Computed values

[DFT-PBEsol] tetragonal Ba1 In1 Sn1 Zn2 in P4/nmm, tetragonal, (100) slab, 7.0 Å film: surface energy = 0.80 J m-2
[WC] LiBaP in P63/mmc, (11-20) surface, 6.7 Å film (remark: doubtful: it includes the strain energy of another functional's geometry): surface energy = 0.89 J m-2
[DFT-PBEsol] orthorhombic BaVS3, (010) slab, 5.7 Å film: surface energy = 0.36 J m-2
[DFT-HSE06] tetragonal Al1 Mn1 Si1 in P4/nmm, tetragonal, (001) slab, 22.8 Å film (remark: doubtful: it includes the strain energy of another functional's geometry): surface energy = 1.34 J m-2
[DFT-PBEsol] hexagonal Mo1 N3 Ta2 in P-6m2, hexagonal, (11-20) slab, 5.8 Å film: surface energy = 2.82 J m-2
[DFT-r2SCAN] monoclinic Co2 Ni1 Si2 Ti1 in P21/m, monoclinic, (010) slab, 3.6 Å film: surface energy = 2.31 J m-2
[DFT-PBEsol] Y2RuNi in Fm-3m, (110) surface, 7.1 Å film: surface energy = 1.51 J m-2
[DFT-PBEsol] trigonal Mo1 P2 V1 in P-3m1, trigonal, (10-10) slab, 5.4 Å film: surface energy = 1.92 J m-2